DFT results

Formula	Space group	System	Theory	Net spin moment (charge -2) [μB]
monoclinic HfO2	P2_1/c	In–Lu defect pair (InHf–LuHf)	DFT-HSE06	0